Simulation summary

## ZnBeGe2N4 (space group I-4), Pd on Ge's site
the study of a defect (r²SCAN, against HSE06's band edges) results
ΔH_f of the defect at E_F = E_VBM + E_g/2 in its most favorable growth limit: 6.77 eV
defect formation energy at mid-gap on the lowest-energy site under the most favorable growth conditions: 6.77 eV

## CuGaTeSe (space group I212121, orthorhombic), Ru(Cu)
the study of a defect (r²SCAN+rVV10, against HSE06's band edges) results
ΔH_f of the defect at E_F = E_VBM + E_g/2 in its most favorable growth limit: 2.53 eV

## wolframite-type gallium tantalate, Zn(i)
the study of a defect (r²SCAN, against HSE06's band edges, with one trapped carrier's self-interaction removed) results
ΔH_f of the defect at E_F = E_VBM + E_g/2 in its most favorable growth limit: 0.40 eV
formation energy of the interstitial with the Fermi level at midgap, referenced to the pure element: 0.40 eV

## zinc-blende Ge0.5Si0.5, Rh(Si)
the study of a defect (r²SCAN, against HSE06's band edges) results
ΔH_f of the defect at E_F = E_VBM + E_g/2 in its most favorable growth limit: 2.46 eV

## chalcopyrite CuBSe2, Cd(B)
the study of a defect (r²SCAN, against HSE06's band edges) results
ΔH_f of the defect at E_F = E_VBM + E_g/2 in its most favorable growth limit: 0.76 eV

## Ag6SiO4(SO4) (space group I41/amd, tetragonal), Al(i)
the study of a defect (r²SCAN, against HSE06's band edges) results
ΔH_f of the defect at E_F = E_VBM + E_g/2 in its most favorable growth limit: 5.60 eV
formation energy of the interstitial with the Fermi level at midgap, referenced to the pure element: -2.16 eV

## cubic cadmium(II) sulfide (space group F-43m, cubic), O(i)
the study of a defect (r²SCAN, against HSE06's band edges) results
ΔH_f of the defect at E_F = E_VBM + E_g/2 in its most favorable growth limit: 2.05 eV
formation energy of the interstitial with the Fermi level at midgap, referenced to the pure element: 0.15 eV

## ordered Mg0.2Hg0.8S (space group I-4m2, tetragonal), Zn(i)
the study of a defect (r²SCAN+rVV10, against HSE06's band edges) results
ΔH_f of the defect at E_F = E_VBM + E_g/2 in its most favorable growth limit: 0.42 eV
formation energy of the interstitial with the Fermi level at midgap, referenced to the pure element: -1.04 eV

## alacranite (As8S9), H(i)
the study of a defect (r²SCAN+rVV10, against HSE06's band edges) results
ΔH_f of the defect at E_F = E_VBM + E_g/2 in its most favorable growth limit: 1.40 eV

## HgCd2S3 (space group Cc, monoclinic), Li(Cd)
the study of a defect (r²SCAN+rVV10, against HSE06's band edges) results
ΔH_f of the defect at E_F = E_VBM + E_g/2 in its most favorable growth limit: 0.43 eV

## Al5C3N (space group P63/mmc, hexagonal), Ru(i)
the study of a defect (r²SCAN, against HSE06's band edges, with one trapped carrier's self-interaction removed) results
ΔH_f of the defect at E_F = E_VBM + E_g/2 in its most favorable growth limit: 4.57 eV
mid-gap formation enthalpy ΔH_f of the Ru interstitial (Δμ_Ru = 0 relative to the element): 3.04 eV

## CuAu-ordered InGaSb2 (space group P-4m2), Ga on In's site
the study of a defect (r²SCAN+rVV10, against HSE06's band edges) results
ΔH_f of the defect at E_F = E_VBM + E_g/2 in its most favorable growth limit: -0.02 eV

## InAl2As3 (space group Cc, monoclinic), Cu(In)
the study of a defect (r²SCAN+rVV10, against HSE06's band edges, with one trapped carrier's self-interaction removed) results
ΔH_f of the defect at E_F = E_VBM + E_g/2 in its most favorable growth limit: 0.99 eV
defect formation energy at mid-gap on the lowest-energy site under the most favorable growth conditions: 0.99 eV

## ordered In0.75Al0.25P (space group P-43m, cubic), C(i)
the study of a defect (r²SCAN, against HSE06's band edges) results
ΔH_f of the defect at E_F = E_VBM + E_g/2 in its most favorable growth limit: 4.23 eV
formation energy of the interstitial with the Fermi level at midgap, referenced to the pure element: 4.23 eV

## BaZn2O3 (space group Immm), interstitial Mn
the study of a defect (r²SCAN, against HSE06's band edges) results
ΔH_f of the defect at E_F = E_VBM + E_g/2 in its most favorable growth limit: 2.99 eV
formation energy of the interstitial with the Fermi level at midgap, referenced to the pure element: 1.96 eV

## In7AlSb8 (space group F-43m), Co on Al's site
the study of a defect (r²SCAN+rVV10, against HSE06's band edges) results
ΔH_f of the defect at E_F = E_VBM + E_g/2 in its most favorable growth limit: 1.63 eV
defect formation energy at mid-gap on the lowest-energy site under the most favorable growth conditions: 1.63 eV